Computed values

compound  symmetry  system  theory  remark  result
aqueous [Cr(C2H8N2)(H2O)4]³⁺  -  octahedral, quartet, ligand bound by 2 amine N; ligand, in any protonation state: ethylenediamine  B3LYP-D4/C-PCM with no outer waters  -  maximum harmonic vibrational wavenumber 3792 cm^-1
beta-Ga2O3  C2/m  Te on O's site, on the O site with 3 Ga neighbours at a mean 1.91 Å, net spin 1 μB at charge +5 and 0 μB at charge +4  DD-r²SCAN  it has rearranged away from the named sites; one charge is never the lowest (negative U); the same atoms are lower as another defect; an unsure charge correction; such values missed their lab check  vertical luminescence energy for conduction-band electron capture, initial defect charge +5 2.38 eV; vertical optical transition energy for electron ionization at q = +4 5.16 eV
amorphous InGaZnO_x (In/Ga/Zn molar ratio 4/1/1)  -  O atom (bonded to 3 In and 1 Zn; 3.30 Å from the defect) at an O vacancy (charge +2; the missing O was bonded to 3 In and 1 Ga; nearest metals Ga at 1.6 Å, In at 2.1 Å, In at 2.5 Å, In at 2.8 Å and In at 3.3 Å)  r2SCAN  not checked against measurements; a learned potential made the glass; without the cell's charged background, about 0.2 eV higher per unit of positive charge; with the core hole its sign may differ  O 1s BE shift (initial state only) vs. mean O BE of the defect-free film 0.68 eV; initial-state contribution to the O 1s binding energy shift, referenced to the same atom with no defect present -0.23 eV
cubic V  No. 229  vacancy-trapped nitrogen, N in 5-fold V coordination  r2SCAN  run without spin, though r2SCAN would give the crystal moments  nearest N–V separation 1.94 angstrom; N–vacancy distance (vacancy on the nearest ideal V site) 1.47 angstrom
gaseous HF  -  -  ωB97X-D3(BJ)  -  permanent electric dipole moment (μ) 1.90 D
carbon-doped oxide (SiCOH) with two CH3 for every three Si (amorphous Si$_{27}$C$_{18}$O$_{45}$H$_{54}$ model)  -  reaction Si-O + H2O → Si-OH + H-O of one molecule with one Si-O bond, one site selected for low final-state energy, d(Si–O) = 1.64 Å, ∠Si–O–Si = 140°, attacked Si with 3 O and 1 C neighbors, leaving O with 2 Si  r²SCAN on r²SCAN+rVV10 geometries  not checked against measurements; the glass is a bond-switching model  encounter complex energy relative to the infinitely separated molecule and glass -0.24 eV
amorphous InGaZnO_x (In/Ga/Zn molar ratio 3/2/1)  -  In atom (with a share of the trapped electrons; neighbours O at 2.10, 2.25, 2.33 and 2.40 Å; nearest metal In at 2.82 Å; 2.94 Å from the defect) at interstitial H (charge -1; as a hydroxyl; nearest metals In at 2.6 Å, In at 2.7 Å, In at 2.9 Å, In at 2.9 Å and Ga at 3.2 Å)  r2SCAN  a learned potential made the glass; it may ionize in a larger cell; metals trap two of the electrons, and in HSE06 such forms are almost never as stable as charge +1  change in s-orbital occupation in the atomic sphere relative to the same atom in the defect-free structure 0.17
CrB-type TaB  -  -  RPBE//rev-vdW-DF2  not checked against measurements  enthalpy of formation at 298 K (harmonic approximation) -0.823 eV atom⁻¹
N$_2$ on Mo(321)  -  -  detailed balance with unit sticking on r²SCAN+rVV10//rev-vdW-DF2  the same calculation in rev-vdW-DF2 missed its lab check on binding energies  desorption rate constant at 200 °C, log10(k/s⁻¹) -4.6; desorption rate constant at 300 °C, log10(k/s⁻¹) -0.9; desorption rate constant at 400 °C, log10(k/s⁻¹) 1.7
α-cristobalite SiO$_2$(101) slab with single (Q3) silanols at a coverage of 4.9 nm⁻²  -  Al atom (in AlClH2N; bonded to N and Cl, and to 2 O of the surface) of the adsorbed product of the step O-AlCl2* + NH3 → O-AlCl(NH2)* + HCl (earlier: AlCl3 monomer binds at O-H and loses Cl as HCl), surface coverage 0.61 nm⁻²  PBEsol ΔSCF on r²SCAN+rVV10 geometries  not checked against measurements; the product may have lower forms  Al 2p3/2 BE shift from Al with 3 bonded Cl neighbors in AlCl$_3$ vapor -2.03 eV
the reaction Al(CH3CH(CH2)CH3)2(N(CH3)2)* → Al(CH3CH(CH2)CH3)2* + N(CH3)2* on Al/Sc-terminated Al3Sc(111)  -  -  harmonic transition-state theory on RPBE//rev-vdW-DF2  -  log10 of the forward rate coefficient in s⁻¹ at 200 °C 6.3; log10 of the forward rate coefficient in s⁻¹ at 300 °C 7.5; log10 of the forward rate coefficient in s⁻¹ at 400 °C 8.3; base-10 logarithm of the per-site reverse rate constant in s⁻¹ at 300 °C and unit coverages 5.3; log10 of the reaction probability per incident gas molecule at 300 °C -12.3
OH/H-terminated Ge(100)-(2×1) (one of each per dimer, all OH on the same side of the dimer row)  -  band of the Ge-O stretch of OH bonded to Ge (4 modes per cell), 1.3 nm² supercell  PBEsol  -  intensity-weighted centroid of the harmonic frequencies 637 cm^-1
short-circuited Mo(110)/Hf$_{0.5}$Zr$_{0.5}$O$_2$(001)/Mo(110) capacitor with a polar Pca2_1 film  -  8 cation planes thick, ordered alloy, bcc Mo strained to fit the film, abrupt single-domain model, polarization counted from cubic fluorite, polarized from bottom to top, with one O vacancy between cation planes 1 and 2 from the bottom, on a site that is fourfold in the bulk, one per 79 Å², neutral cell  r²SCAN+rVV10  not checked against measurements; the defect is spread over several sites  minimum vacancy–zirconium separation after structural relaxation 2.26 angstrom; minimum vacancy–oxygen separation after structural relaxation 1.60 angstrom; minimum vacancy–hafnium separation after structural relaxation 2.35 angstrom
β-PbF$_2$(111) slab  -  reaction Pb* + 2 F* + 2 Hhfac(g) → Pb vacancy + Pb(hfac)2(g) + 2 HF(g) at a top Pb atom (originally bonded to 7 F), surface unit cell of 1.35 nm²  rev-vdW-DF2//r²SCAN+rVV10  r2SCAN+rVV10 missed its lab check on which materials etch; the vacancy's form may be peculiar to r2SCAN+rVV10  ΔE$_{rxn}$ per atom removed (overall reaction) 2.68 eV
the reaction HI* + O* → OH* + I* on Si-terminated NbSi2(10-12)  -  -  RPBE//rev-vdW-DF2  not checked against measurements; the surface itself rearranges  ΔE$_{rxn}$ (species adsorbed separately) -1.15 eV
cubic CoSi  No. 198  interstitial Cl (Cl$_{i}$)  r2SCAN  a host atom left its site as it relaxed  relaxation volume V$_{rel}$ calculated with a supercell of 216 lattice sites 25.2 Å³; shortest defect–Co distance 1.94 angstrom; Bader charge on the Cl point-defect atom -1.10 e
LiNbO3-type LiTaO$_3$  -  Sb-for-Ta substitution (Sb$_{Ta}$)  r²SCAN with HSE06 band edges  -  upper limit of the stable charge-state range 1 e; lowest stable defect charge state -2 e
glassy InGaZnO$_4$  -  O atom (bonded to 3 In and 1 Zn; 2.72 Å from the defect) at an O vacancy holding two H (charge +2; as one H on metal and a hydroxyl; the missing O was bonded to 3 In and 1 Zn; nearest metals In at 2.0 Å, In at 2.3 Å, In at 2.4 Å, Zn at 2.4 Å and Zn at 3.0 Å)  LAK on r²SCAN geometries  such values missed their lab check; a learned potential made the glass  ¹⁷O quadrupolar coupling constant C_Q 1.43 MHz
polar orthorhombic (Pca21) HfO2 with Mg on 3.12% of the cation sites and compensating vacancies on 1.56% of the O sites  -  clamped to the polar phase's (111) plane at -1% biaxial strain, in its own lowest orientation, one quasi-random Hf31MgO63 cell  r²SCAN+rVV10  -  average effective coordination number of Mg 5.6; average bond length of Mg 2.094 angstrom; average effective coordination number of Hf 6.7; average bond length of Hf 2.122 angstrom; average effective coordination number of O 3.4; average bond length of O 2.120 angstrom
tetragonal BaTiO$_3$  -  Cu-for-Ti substitution (Cu$_{Ti}$)  r²SCAN with HSE06 band edges  the perfect host is probably unstable at 0 K; such peaks were too low in GaN; this method missed its lab check on levels  emission peak energy for radiative electron capture in charge state -1 1.12 eV
product complex of the gas-phase silylation Cu(Me-amd) + SiH4 → Cu(SiH3) + HMe-amd  -  singlet; HMe-amd: N,N'-dimethylacetamidine, Me-amd: N,N'-dimethylacetamidinate  ωB97X-D3(BJ)  -  hydrogen–nitrogen distance for the bond that the reaction forms 1.00 angstrom; Mayer bond order (MBO) of the H–N bond created during the reaction 0.98
amorphous Al$_2$O$_3$ bearing 7.2 OH groups per square nanometer  -  surface Al atom (bonded to 5 O, and to N of the adsorbate; 2.0 Å below the adsorbate-free surface's top heavy atom) beside intact adsorbed aniline, surface coverage 0.90 nm⁻²  HSE06 ΔSCF on r²SCAN+rVV10 geometries  one small patch, and a learned potential made the glass; the surface is metastable, as it has a lower form  binding energy offset of the aluminum 2p3/2 photoemission peak from the substrate's own peak 0.57 eV
gas-phase reaction Ga(nPr)3 → Ga(nPr)2 + nPr  -  -  a collision-limit estimate on ωB97M(2)//PBE0-D3(BJ)  not checked against measurements  upper bound on log10(k∞/s⁻¹) at 200 °C -12.6; upper bound on log10(k∞/s⁻¹) at 300 °C -6.7; upper bound on log10(k∞/s⁻¹) at 400 °C -2.5
LiF(100)  -  reaction Li* + F* + HNMe2(g) → Li(NMe2)* + HF(g) at a top Li atom (originally bonded to 5 F), 1.18 nm² cell  RPBE//r²SCAN+rVV10  not checked against measurements  reaction energy of the ligand's uptake 3.16 eV